First-principles data

When Sr$_{3}$V$_{2}$O$_{8}$ (space group R$\bar{3}$m) is calculated with DFT (PBEsol), the electron effective mass is 2.00 electron masses. We ran r2SCAN+D3(BJ) on Al4GaInP6 (space group P1, No. 1) (remark: doubtful) and found that its electron effective mass is 0.34 electron masses. We ran r2SCAN meta-GGA on SrLiAgO2 (space group P-4m2) and found that its electron effective mass is 0.73 electron masses. When Li$_{2}$SiF$_{6}$ (space group P321) is calculated with r2SCAN+D3(BJ), the electron effective mass is 0.66 electron masses. We ran r2SCAN meta-GGA on SrCaSO (space group I4$_{1}$md) and found that its electron effective mass is 0.49 electron masses. When MnS$_{6}$F$_{2}$ (space group C2/m) is calculated with DFT-LDA (remark: not the ground state), the electron effective mass is 0.95 electron masses. When Rh$_{4}$BiP$_{3}$S$_{4}$ (space group R3) is calculated with DFT (PBEsol) (remark: doubtful), the electron effective mass is 1.10 electron masses. When a 2D sheet of SnGeSe$_{3}$ (space group P2$_{1}$/c) (1 layer) is calculated with HISS, the electron effective mass is 0.66 electron masses. We ran DFT-LDA on Cs4F3Br (space group Pmmm) and found that its electron effective mass is 0.38 electron masses. We ran HSEsol on a sheet of NiC4N2H8O4 (space group C2/m) (1 layer) and found that its electron effective mass is 2.81 electron masses. We ran r2SCAN meta-GGA on Mg4Ge2SnSiN8 (space group C2) and found that its electron effective mass is 0.26 electron masses. We ran r2SCAN meta-GGA on Ba2Sr2PbTe5 (space group Amm2) and found that its electron effective mass is 0.21 electron masses. We ran HSE12 on rock-salt MgSe (space group Fm$\bar{3}$m) (remark: doubtful) and found that its electron effective mass is 0.28 electron masses. When Sc$_{4}$Ga$_{2}$Ge$_{3}$O$_{15}$ (space group Cc) is calculated with r2SCAN meta-GGA, the electron effective mass is 0.47 electron masses. We ran r2SCAN meta-GGA on IrSbP (space group P2$_{1}$/c) and found that its electron effective mass is 1.42 electron masses. When Sr$_{2}$Pb$_{4}$Te$_{3}$Se$_{3}$ (space group C2/m) is calculated with r2SCAN meta-GGA, the electron effective mass is 0.25 electron masses.